First-principles data

RPBE run on PbSnZnSe3 (P3m1), neutral Se vacancy (next to 3 Pb and 3 Sn), 24-atom cell, from the pure elements (remark: doubtful: it includes the strain energy of another functional's geometry) finished: energy of formation = 1.48 eV
r²SCAN run on Ge3Si (P3m1), neutral silicon vacancy, Ge-rich limit, 36-atom supercell (remark: doubtful: it includes the strain energy of another functional's geometry) finished: energy of formation = 2.82 eV
r²SCAN+rVV10 run on TaWS4 (Cm), neutral sulfur vacancy (site 1 of 4), supercell size: 36 atoms, reference: pure elements (remark: doubtful: it includes the strain energy of another functional's geometry) finished: energy of formation = 3.56 eV
PET-OMat-S (machine-learned potential) run on D023 zirconium trialuminide (I4/mmm), neutral aluminum vacancy (site 3 of 3), Zr-rich limit, 32-atom supercell finished: energy of formation = 0.89 eV
DFT-LDA run on PbSnS2 (P-1), neutral sulfur vacancy (next to 4 Pb and 2 Sn), supercell size: 32 atoms, reference: pure elements (remark: doubtful: it includes the strain energy of another functional's geometry) finished: energy of formation = 2.40 eV
MACE-MPA-0 (machine-learned potential) run on rock-salt PbTe (Fm-3m), neutral Te vacancy, 32-atom cell, Te-rich finished: energy of formation = 1.67 eV
MACE-MPA-0 (machine-learned potential) run on GeSi3O8 (Cmmm), neutral Si vacancy (site 1 of 2), 24-atom cell, from the pure elements finished: energy of formation = 13.46 eV
modified Tersoff (force field) run on Si (elemental silicon), neutral native silicon interstitial, supercell size: 54 atoms, reference: pure elements finished: energy of formation = 3.35 eV
SevenNet-0 (machine-learned potential) run on CaMn2Te3 (P-3m1), neutral calcium vacancy, supercell size: 24 atoms, reference: pure elements (remark: not the ground state) finished: energy of formation = 2.38 eV
r²SCAN+rVV10 run on AuIn2 (P4/nmm), neutral In vacancy (next to 1 Au and 12 In), 24-atom cell, In-rich (remark: doubtful: it includes the strain energy of another functional's geometry) finished: energy of formation = 0.56 eV
rSCAN run on YN (F-43m), neutral N interstitial, 32-atom cell, Y-rich (remark: doubtful: it includes the strain energy of another functional's geometry) finished: energy of formation = 5.23 eV
GGA-PBE run on Pt7Au (Fm-3m), neutral gold on the platinum site (next to 12 Pt), Au-rich limit, 32-atom supercell (remark: doubtful: it includes the strain energy of another functional's geometry) finished: energy of formation = 0.48 eV